an adlayer of atomic I on Co/Si-terminated CoSi2(110), 1.21 nm² cell | RPBE//rev-vdW-DF2 (remark: not checked against measurements) | ΔE_f per adsorbate at 0.8 nm^-2 vs. I2(g), mean: -1.05 eV | ΔE_f per adsorbate at 1.6 nm^-2 vs. I2(g), mean: -1.01 eV | ΔE_f per adsorbate at 2.5 nm^-2 vs. I2(g), mean: -1.00 eV | ΔE_f per adsorbate at 3.3 nm^-2 vs. I2(g), mean: -0.99 eV | ΔE_f per adsorbate at 4.1 nm^-2 vs. I2(g), mean: -1.00 eV | ΔE_f per adsorbate at 4.9 nm^-2 vs. I2(g), mean: -0.96 eV
an adlayer of (CH3)3CN on Al-terminated Al3Ta(110), 1.86 nm² cell | rev-vdW-DF2 (remark: not checked against measurements) | adlayer energy of formation normalized per adsorbate, 4.3 adsorbates per nm², reference gases CH4, NH3 and H2: 2.28 eV
Cp overlayer on the (10-15) face of ruthenium, surface cell area 1.35 nm² | r2SCAN+rVV10//rev-vdW-DF2 (remark: not checked against measurements) | E_f per adsorbate at 0.7 nm⁻² (average, referenced to CH4(g) and H2(g)): 3.78 eV | E_f per adsorbate at 1.5 nm⁻² (average, referenced to CH4(g) and H2(g)): 3.89 eV | E_f per adsorbate at 2.2 nm⁻² (average, referenced to CH4(g) and H2(g)): 3.94 eV | E_f per adsorbate at 3.0 nm⁻² (average, referenced to CH4(g) and H2(g)): 4.02 eV | E_f per adsorbate at 4.4 nm⁻² (average, referenced to CH4(g) and H2(g)): 5.02 eV
adlayer of atomic Ti on Si/Ti-terminated C54-TiSi2(131) (axes a < b < c), surface cell area 1.11 nm² | optB88-vdW//rev-vdW-DF2 (remark: not checked against measurements; lies above a mixture of thinner and denser layers in rev-vdW-DF2) | E_f per adsorbate at 9.0 nm⁻² (average, referenced to bulk Ti): 0.24 eV